Calculated properties

Q: What does HSE06 hybrid DFT give for tetragonal intermetallic MgTiRh4Zn2 (P4/mmm) (P4/mmm site ordering, fraction of unlike pairs = 67%) (remark: doubtful: it includes the strain energy of another functional's geometry)?
A: The configurational energy relative to the ordered P4/mmm structure containing 100% unlike pairs is 7.033 meV/atom.